DFT results

Compound & Case & Method & Remark & Co 2p3/2 binding energy (referenced to the Fermi level, calibrated to one measured line) [eV] \\
\hline
bare Co(0001) & surface Co atom (bonded to 9 Co, and to S of the adsorbate; 0.1 Å above the adsorbate-free surface's top heavy atom; one of 2 alike) beside intact adsorbed H2S, coverage 1.19 per nm² & r²SCAN ΔSCF on r²SCAN+rVV10 geometries & its calibration, in a metal, may not carry over; at best metastable, as a reacted form is lower; about the mean of a spin-split line & 778.32 \\